1. MgCrGaS4 (Imma), neutral Ga-on-Cr antisite, 28-atom cell: r2SCAN mean outward shift of the defect site's first shell of neighbours 0.033 Å, largest shift of a host atom 0.040 Å
2. Cu8O7 (I-4m2), neutral O vacancy (site 5 of 5), 30-atom cell: r2SCAN mean outward shift of the defect site's first shell of neighbours 0.003 Å, largest shift of a host atom 1.543 Å
3. Cu2NiMg4 (R-3m), neutral Mg-on-Ni antisite defect (Mg_Ni), simulation box of 28 atoms: r2SCAN mean outward shift of the defect site's first shell of neighbours 0.065 Å, largest shift of a host atom 0.140 Å
4. BaSrTe2 (P4/mmm), neutral Sr-on-Ba antisite, 32-atom cell: r2SCAN mean outward shift of the defect site's first shell of neighbours -0.067 Å, largest shift of a host atom 0.068 Å
5. AlAuPd4 (C2/m), neutral Au vacancy (V_Au), simulation box of 36 atoms: r2SCAN mean outward shift of the defect site's first shell of neighbours -0.059 Å, largest shift of a host atom 0.116 Å
6. In4Ag5 (P-1), neutral In vacancy (V_In) (next to 9 Ag and 3 In), simulation box of 36 atoms: r2SCAN mean outward shift of the defect site's first shell of neighbours -0.110 Å, largest shift of a host atom 0.845 Å
7. GeSi3C3Sn (C2), neutral Si-on-Sn antisite defect (Si_Sn), simulation box of 32 atoms: HSE06 mean outward shift of the defect site's first shell of neighbours -0.219 Å, largest shift of a host atom 0.262 Å
8. HgSn3Pb2Te6 (P-1), neutral Sn-on-Te antisite defect (Sn_Te) (next to 2 Hg, 1 Pb and 3 Sn), simulation box of 36 atoms: r2SCAN mean outward shift of the defect site's first shell of neighbours -0.043 Å, largest shift of a host atom 0.270 Å
9. CaYAu2Ga4 (Amm2), neutral Au-on-Ca antisite, 32-atom cell: r2SCAN mean outward shift of the defect site's first shell of neighbours -0.035 Å, largest shift of a host atom 0.200 Å
10. Sc6Mg3O (R-3m), neutral Sc vacancy (V_Sc) (site 2 of 2), simulation box of 40 atoms: r2SCAN mean outward shift of the defect site's first shell of neighbours 0.097 Å, largest shift of a host atom 0.260 Å
11. Sc6PtCu5 (Cmmm), neutral Pt-on-Cu antisite (site 1 of 3), 36-atom cell: r2SCAN mean outward shift of the defect site's first shell of neighbours 0.012 Å, largest shift of a host atom 0.040 Å
12. CdPb4Se2Te3 (Cm), neutral Te-on-Pb antisite defect (Te_Pb) (site 1 of 4), simulation box of 30 atoms: HSE06 mean outward shift of the defect site's first shell of neighbours 0.012 Å, largest shift of a host atom 0.481 Å
13. Fe2RuScC (P4/mmm), neutral Fe vacancy (V_Fe), simulation box of 30 atoms: r2SCAN mean outward shift of the defect site's first shell of neighbours -0.154 Å, largest shift of a host atom 0.244 Å
14. Al8CuPtIr2 (P422), neutral Ir vacancy (V_Ir) (next to 8 Al and 2 Pt), simulation box of 24 atoms: r2SCAN mean outward shift of the defect site's first shell of neighbours -0.057 Å, largest shift of a host atom 0.132 Å
15. SnAuPd2 (P4/mmm), neutral Pd-on-Au antisite defect (Pd_Au), simulation box of 32 atoms: r2SCAN mean outward shift of the defect site's first shell of neighbours -0.020 Å, largest shift of a host atom 0.078 Å
16. LiTl2GaF6 (P-3m1), neutral Tl vacancy, 30-atom cell: HSE06 mean outward shift of the defect site's first shell of neighbours 0.151 Å, largest shift of a host atom 0.667 Å